Calculated properties

Compound, Space group, Method, Calculated band gap [eV]
K2Li14Zr3O14, Immm, hybrid DFT (HSE06), 6.1
monoclinic OsBr2Cl6, P2_1/c, hybrid DFT (HSE06), 1.6
LiRhTiO4, Imma, hybrid DFT (HSE06), 2.8
cubic Ba2ScTaSe6, Fm-3m, hybrid DFT (HSE06), 0.5
orthorhombic Na5MnI8, Cmmm, hybrid DFT (HSE06), 0.6
trigonal Ce2ThN3, P-3m1, DFT (r2SCAN), 0.0
LiGaSnSe4, I-4, hybrid DFT (HSE06), 2.6
tetragonal Ba3Ta2N5F2, I4/mmm, hybrid DFT (HSE06), 0.0
rhombohedral SrBi2TiO6, R3, hybrid DFT (HSE06), 4.0
triclinic C10H20MoN2O2, P-1, hybrid DFT (HSE06), 3.1
tetragonal K3BeF5, I4/mcm, hybrid DFT (HSE06), 8.6
Li2CaThCl8, P-1, hybrid DFT (HSE06), 5.7
tetragonal HfTiNbAu, P4mm, DFT (r2SCAN), 0.0
tetragonal HfGeS, P4/nmm, hybrid DFT (HSE06), 0.0
monoclinic Ca(SH)Cl, C2/m, hybrid DFT (HSE06), 5.0
Zr3SnO8, P-43m, hybrid DFT (HSE06), 5.8